Calculated properties

DFT-PBEsol run on (100)-oriented tetragonal Sn2ZnLu surface [P4/nmm], 6.4 Å thick film finished: DOS within ~0.2 eV of EF = 0.676 states/eV per atom